{"compound": "argutite (germanium dioxide)", "system": "mercury on the germanium site, charge 0, spin 1, about D2h symmetry, nucleus: O with 3 Ge at 1.87 to 1.89 Å, 4.37 Å from the atom with the most spin, mean of 2 alike", "method": "r²SCAN on HSE06 geometries", "e²qQ/h for ¹⁷O [MHz]": 7.84, "Voronoi spin population of the atom [electrons]": 0.030}